Computed values

[rVV10] VAsCl (Amm2), -1.5% biaxial strain in the (100) plane: magnetic moment = 0.02 μB/atom
[r2SCAN] LiFeNb2O6 (Pmm2), at a pressure of 8 GPa: magnetic moment = 0.31 μB/atom